Calculated properties

[r²SCAN] monoclinic Mg2RuSi2 in C2/m: colour CIELAB (L*) = 73, colour CIELAB (a*) = 2, colour CIELAB (b*) = 0.00, colour CIELAB (C*) = 2
[r²SCAN] orthorhombic ZrRh6Al5 in Cmmm: colour CIELAB (L*) = 73, colour CIELAB (a*) = 2, colour CIELAB (b*) = 2, colour CIELAB (C*) = 3
[r²SCAN] YZr2Ti2 in P4/mbm: colour CIELAB (L*) = 81, colour CIELAB (a*) = -1, colour CIELAB (b*) = 1, colour CIELAB (C*) = 1
[r²SCAN] rhombohedral Ca4Ag3Sn in R-3m: colour CIELAB (L*) = 79, colour CIELAB (a*) = 5, colour CIELAB (b*) = 19, colour CIELAB (C*) = 20
[r²SCAN] SrRu2Sn2B in P4/mmm: colour CIELAB (L*) = 70, colour CIELAB (a*) = 2, colour CIELAB (b*) = -3, colour CIELAB (C*) = 3
[r²SCAN] tetragonal La2Ir3PdAl4 in P-4m2: colour CIELAB (L*) = 77, colour CIELAB (a*) = 1, colour CIELAB (b*) = -4, colour CIELAB (C*) = 4
[r²SCAN] orthorhombic Ni5Ga3 in Cmmm: colour CIELAB (L*) = 81, colour CIELAB (a*) = 0.00, colour CIELAB (b*) = 11, colour CIELAB (C*) = 11
[r²SCAN] cubic ScTiAl4 in F-43m: colour CIELAB (L*) = 82, colour CIELAB (a*) = -2, colour CIELAB (b*) = 6, colour CIELAB (C*) = 6
[r²SCAN] hexagonal ScZr6In in P-6m2: colour CIELAB (L*) = 81, colour CIELAB (a*) = 1, colour CIELAB (b*) = 1, colour CIELAB (C*) = 2
[r²SCAN] tetragonal ordered YIn0.5Al0.5 in P4/mmm: colour CIELAB (L*) = 82, colour CIELAB (a*) = 1, colour CIELAB (b*) = 0.00, colour CIELAB (C*) = 1
[r²SCAN] Pd3Ag in I4/mmm: colour CIELAB (L*) = 84, colour CIELAB (a*) = 0.00, colour CIELAB (b*) = 5, colour CIELAB (C*) = 5
[r²SCAN] cubic TiMnRuIr in F-43m: colour CIELAB (L*) = 81, colour CIELAB (a*) = -2, colour CIELAB (b*) = 0.00, colour CIELAB (C*) = 2
[r²SCAN] trigonal Sc3AgZn8 in P3m1: colour CIELAB (L*) = 80, colour CIELAB (a*) = 4, colour CIELAB (b*) = 5, colour CIELAB (C*) = 6
[r²SCAN] orthorhombic Ca2Ni3Si5 in Ibam: colour CIELAB (L*) = 72, colour CIELAB (a*) = 3, colour CIELAB (b*) = 3, colour CIELAB (C*) = 5
[r²SCAN] rhombohedral Sc2Pd6B in R-3m: colour CIELAB (L*) = 81, colour CIELAB (a*) = -4, colour CIELAB (b*) = 0.00, colour CIELAB (C*) = 4
[r²SCAN] tetragonal ScHfRh2 in P4/mmm: colour CIELAB (L*) = 68, colour CIELAB (a*) = 10, colour CIELAB (b*) = 9, colour CIELAB (C*) = 13